formula & system & theory & remark & E$_{t}$ − E$_{v}$ (+1/0), GaAs [eV] & trap level (+1/0) below E$_{C}$ of GaAs [eV] & (+1/0) charge transition level above the VBM of amorphous HfO$_{2}$ [eV] & E$_{CBM}$(a-HfO$_{2}$) − ε(+1/0) [eV] \\
\hline
near-interface H_i at the GaAs(110)/HfO$_{2}$ interface & 0.0 Å into the GaAs from interface 2, the lower (110) face of GaAs against HfO2, bonded to 1 H at charge +1, bonded to 1 Hf at charge -1 & HSE & one site in one model; one charge is only metastable; the defect moves or rebonds away from this site; this method missed its lab check & 1.27 & -0.02 & 4.36 & 1.19 \\